Simulation summary

compound; symmetry; method; shear modulus μ [GPa]; Young's modulus of elasticity [GPa]
Fe1 Mn1 Si2 Te2; C2/m; r2SCAN meta-GGA; 49; 123
zinc germanate; R-3; r²SCAN+rVV10; 28; 78
Ge3 Sc4 Se1; Cmcm; r2SCAN meta-GGA; 57; 143
TaGe2; P6222; r2SCAN meta-GGA; 116; 282